HISS predicts that Cu8Ni4InSn3 (I4mm, #107) has a computed VBM–CBM gap of 0.0 eV.
optB88-vdW predicts that delta-MoN (P63mc, #186) has an electronic density of states near the Fermi level (within about 0.4 eV) of 0.386 states/eV per atom.
r2SCAN meta-GGA predicts that HfCoNiIn (F-43m) (remark: doubtful) has a volume of 15 A^3/atom.
r2SCAN meta-GGA gives a substitutional Mg impurity at the Si site (Mg(Si)) (site 1 of 2) in SiO2 (C2/m, #12) (1 out of 12) an a-axis length of 11.97 Å, a b lattice parameter of 9.005 Å, a lattice constant c of 4.867 Å, a mean distance between the dopant and its 4 nearest neighbours of 1.897 Å and a lattice volume change on a per-atom basis of 2.911 %.